Simulation summary

binary-encounter-Bethe (BEB) theory on Hartree-Fock orbitals with an ωB97M-V threshold run on gaseous ZnEtF, name: ethylfluorozinc (remark: not checked against measurements) finished: 100 eV total electron ionisation (EI) cross-section = 8.82 Å², 200 eV total electron ionisation (EI) cross-section = 7.61 Å², 500 eV total electron ionisation (EI) cross-section = 4.92 Å², 1000 eV total electron ionisation (EI) cross-section = 3.14 Å²
binary-encounter-Bethe (BEB) theory on Hartree-Fock orbitals with an ωB97M-V threshold run on gaseous TaF5(py), name: pentafluoro(pyridine)tantalum (remark: not checked against measurements; Hartree-Fock's electronic state may differ from DFT's) finished: 100 eV total electron ionisation (EI) cross-section = 17.9 Å², 200 eV total electron ionisation (EI) cross-section = 15.8 Å², 500 eV total electron ionisation (EI) cross-section = 10.1 Å², 1000 eV total electron ionisation (EI) cross-section = 6.38 Å²
binary-encounter-Bethe (BEB) theory on Hartree-Fock orbitals with an ωB97M-V threshold run on gaseous HfCl4(py), name: tetrachloro(pyridine)hafnium (remark: not checked against measurements; Hartree-Fock's electronic state may differ from DFT's) finished: 100 eV total electron ionisation (EI) cross-section = 25.8 Å², 200 eV total electron ionisation (EI) cross-section = 20.5 Å², 500 eV total electron ionisation (EI) cross-section = 12.0 Å², 1000 eV total electron ionisation (EI) cross-section = 7.25 Å²
binary-encounter-Bethe (BEB) theory on Hartree-Fock orbitals with an ωB97M-V threshold run on gaseous MoO2EtCl, name: chloro(ethyl)dioxomolybdenum (remark: not checked against measurements; Hartree-Fock's electronic state may differ from DFT's) finished: 100 eV total electron ionisation (EI) cross-section = 13.9 Å², 200 eV total electron ionisation (EI) cross-section = 11.5 Å², 500 eV total electron ionisation (EI) cross-section = 6.99 Å², 1000 eV total electron ionisation (EI) cross-section = 4.29 Å²
binary-encounter-Bethe (BEB) theory on Hartree-Fock orbitals with an ωB97M-V threshold run on gaseous InCl2(OMe), name: dichloro(methoxo)indium (remark: not checked against measurements) finished: 100 eV total electron ionisation (EI) cross-section = 13.7 Å², 200 eV total electron ionisation (EI) cross-section = 11.2 Å², 500 eV total electron ionisation (EI) cross-section = 6.79 Å², 1000 eV total electron ionisation (EI) cross-section = 4.18 Å²
binary-encounter-Bethe (BEB) theory on Hartree-Fock orbitals with an ωB97M-V threshold run on gaseous ZnCl2(py), name: dichloro(pyridine)zinc (remark: not checked against measurements) finished: 100 eV total electron ionisation (EI) cross-section = 19.5 Å², 200 eV total electron ionisation (EI) cross-section = 15.8 Å², 500 eV total electron ionisation (EI) cross-section = 9.59 Å², 1000 eV total electron ionisation (EI) cross-section = 5.93 Å²
binary-encounter-Bethe (BEB) theory on Hartree-Fock orbitals with an ωB97M-V threshold run on gaseous LaCl2(NCO), name: dichloro(isocyanato)lanthanum (remark: not checked against measurements; Hartree-Fock's electronic state may differ from DFT's) finished: 100 eV total electron ionisation (EI) cross-section = 14.5 Å², 200 eV total electron ionisation (EI) cross-section = 11.6 Å², 500 eV total electron ionisation (EI) cross-section = 6.87 Å², 1000 eV total electron ionisation (EI) cross-section = 4.17 Å²
binary-encounter-Bethe (BEB) theory on Hartree-Fock orbitals with an ωB97M-V threshold run on gaseous GeF4(thf), name: tetrafluoro(tetrahydrofuran)germanium (remark: not checked against measurements) finished: 100 eV total electron ionisation (EI) cross-section = 16.0 Å², 200 eV total electron ionisation (EI) cross-section = 14.0 Å², 500 eV total electron ionisation (EI) cross-section = 8.89 Å², 1000 eV total electron ionisation (EI) cross-section = 5.57 Å²
binary-encounter-Bethe (BEB) theory on Hartree-Fock orbitals with an ωB97M-V threshold run on gaseous [InCl3]2, name: indium trichloride dimer (remark: not checked against measurements) finished: 100 eV total electron ionisation (EI) cross-section = 23.1 Å², 200 eV total electron ionisation (EI) cross-section = 18.6 Å², 500 eV total electron ionisation (EI) cross-section = 11.1 Å², 1000 eV total electron ionisation (EI) cross-section = 6.84 Å²
binary-encounter-Bethe (BEB) theory on Hartree-Fock orbitals with an ωB97M-V threshold run on gaseous FeCl3, name: iron trichloride (remark: not checked against measurements; Hartree-Fock's electronic state may differ from DFT's) finished: 100 eV total electron ionisation (EI) cross-section = 11.1 Å², 200 eV total electron ionisation (EI) cross-section = 8.88 Å², 500 eV total electron ionisation (EI) cross-section = 5.28 Å², 1000 eV total electron ionisation (EI) cross-section = 3.23 Å²
binary-encounter-Bethe (BEB) theory on Hartree-Fock orbitals with an ωB97M-V threshold run on gaseous PbOCl2, name: dichlorooxolead (remark: not checked against measurements; too low, as an outer core shell is left out) finished: 100 eV total electron ionisation (EI) cross-section = 10.4 Å², 200 eV total electron ionisation (EI) cross-section = 8.20 Å², 500 eV total electron ionisation (EI) cross-section = 4.77 Å², 1000 eV total electron ionisation (EI) cross-section = 2.88 Å²
binary-encounter-Bethe (BEB) theory on Hartree-Fock orbitals with an ωB97M-V threshold run on gaseous TiCl3(OSiMe3), name: trichloro(trimethylsiloxo)titanium (remark: not checked against measurements; Hartree-Fock's electronic state may differ from DFT's) finished: 100 eV total electron ionisation (EI) cross-section = 23.5 Å², 200 eV total electron ionisation (EI) cross-section = 18.7 Å², 500 eV total electron ionisation (EI) cross-section = 11.0 Å², 1000 eV total electron ionisation (EI) cross-section = 6.65 Å²
binary-encounter-Bethe (BEB) theory on Hartree-Fock orbitals with an ωB97M-V threshold run on gaseous SbO2(OH), name: hydroxodioxoantimony (remark: not checked against measurements) finished: 100 eV total electron ionisation (EI) cross-section = 7.66 Å², 200 eV total electron ionisation (EI) cross-section = 6.50 Å², 500 eV total electron ionisation (EI) cross-section = 4.03 Å², 1000 eV total electron ionisation (EI) cross-section = 2.49 Å²
binary-encounter-Bethe (BEB) theory on Hartree-Fock orbitals with an ωB97M-V threshold run on gaseous MoF5(NHtBu), name: (tert-butylamido)pentafluoromolybdenum (remark: not checked against measurements; Hartree-Fock's electronic state may differ from DFT's) finished: 100 eV total electron ionisation (EI) cross-section = 18.9 Å², 200 eV total electron ionisation (EI) cross-section = 16.6 Å², 500 eV total electron ionisation (EI) cross-section = 10.6 Å², 1000 eV total electron ionisation (EI) cross-section = 6.62 Å²
binary-encounter-Bethe (BEB) theory on Hartree-Fock orbitals with an ωB97M-V threshold run on gaseous AcOMe, name: methyl acetate (remark: not checked against measurements) finished: 100 eV total electron ionisation (EI) cross-section = 9.60 Å², 200 eV total electron ionisation (EI) cross-section = 8.06 Å², 500 eV total electron ionisation (EI) cross-section = 4.93 Å², 1000 eV total electron ionisation (EI) cross-section = 3.04 Å²
binary-encounter-Bethe (BEB) theory on Hartree-Fock orbitals with an ωB97M-V threshold run on gaseous AsOCl, name: chlorooxoarsenic (remark: not checked against measurements) finished: 100 eV total electron ionisation (EI) cross-section = 7.37 Å², 200 eV total electron ionisation (EI) cross-section = 5.87 Å², 500 eV total electron ionisation (EI) cross-section = 3.45 Å², 1000 eV total electron ionisation (EI) cross-section = 2.09 Å²
binary-encounter-Bethe (BEB) theory on Hartree-Fock orbitals with an ωB97M-V threshold run on gaseous TaCl2Br3, name: tribromodichlorotantalum (remark: not checked against measurements; Hartree-Fock's electronic state may differ from DFT's) finished: 100 eV total electron ionisation (EI) cross-section = 19.6 Å², 200 eV total electron ionisation (EI) cross-section = 15.1 Å², 500 eV total electron ionisation (EI) cross-section = 8.60 Å², 1000 eV total electron ionisation (EI) cross-section = 5.15 Å²
binary-encounter-Bethe (BEB) theory on Hartree-Fock orbitals with an ωB97M-V threshold run on gaseous MoCl5(NH2), name: amidopentachloromolybdenum (remark: not checked against measurements; Hartree-Fock's electronic state may differ from DFT's) finished: 100 eV total electron ionisation (EI) cross-section = 20.6 Å², 200 eV total electron ionisation (EI) cross-section = 16.3 Å², 500 eV total electron ionisation (EI) cross-section = 9.49 Å², 1000 eV total electron ionisation (EI) cross-section = 5.73 Å²
binary-encounter-Bethe (BEB) theory on Hartree-Fock orbitals with an ωB97M-V threshold run on gaseous RuH2Cl2, name: dichlorodihydridoruthenium (remark: not checked against measurements; Hartree-Fock's electronic state may differ from DFT's) finished: 100 eV total electron ionisation (EI) cross-section = 11.1 Å², 200 eV total electron ionisation (EI) cross-section = 8.86 Å², 500 eV total electron ionisation (EI) cross-section = 5.22 Å², 1000 eV total electron ionisation (EI) cross-section = 3.17 Å²
binary-encounter-Bethe (BEB) theory on Hartree-Fock orbitals with an ωB97M-V threshold run on gaseous AlHCl2, name: dichlorohydridoaluminium (remark: not checked against measurements) finished: 100 eV total electron ionisation (EI) cross-section = 8.84 Å², 200 eV total electron ionisation (EI) cross-section = 6.71 Å², 500 eV total electron ionisation (EI) cross-section = 3.79 Å², 1000 eV total electron ionisation (EI) cross-section = 2.26 Å²
binary-encounter-Bethe (BEB) theory on Hartree-Fock orbitals with an ωB97M-V threshold run on gaseous NiPr, name: isopropylnitrene (remark: not checked against measurements) finished: 100 eV total electron ionisation (EI) cross-section = 9.25 Å², 200 eV total electron ionisation (EI) cross-section = 7.46 Å², 500 eV total electron ionisation (EI) cross-section = 4.42 Å², 1000 eV total electron ionisation (EI) cross-section = 2.69 Å²
binary-encounter-Bethe (BEB) theory on Hartree-Fock orbitals with an ωB97M-V threshold run on gaseous SnCl3(O2CH), name: trichloro(formato)tin (remark: not checked against measurements) finished: 100 eV total electron ionisation (EI) cross-section = 15.3 Å², 200 eV total electron ionisation (EI) cross-section = 12.3 Å², 500 eV total electron ionisation (EI) cross-section = 7.30 Å², 1000 eV total electron ionisation (EI) cross-section = 4.44 Å²
binary-encounter-Bethe (BEB) theory on Hartree-Fock orbitals with an ωB97M-V threshold run on gaseous C3H8, name: propane (remark: not checked against measurements; its ionization threshold is unsure) finished: 100 eV total electron ionisation (EI) cross-section = 8.30 Å², 200 eV total electron ionisation (EI) cross-section = 6.56 Å², 500 eV total electron ionisation (EI) cross-section = 3.83 Å², 1000 eV total electron ionisation (EI) cross-section = 2.31 Å²
binary-encounter-Bethe (BEB) theory on Hartree-Fock orbitals with an ωB97M-V threshold run on gaseous SbFCl2, name: dichlorofluoroantimony (remark: not checked against measurements) finished: 100 eV total electron ionisation (EI) cross-section = 10.1 Å², 200 eV total electron ionisation (EI) cross-section = 8.01 Å², 500 eV total electron ionisation (EI) cross-section = 4.71 Å², 1000 eV total electron ionisation (EI) cross-section = 2.85 Å²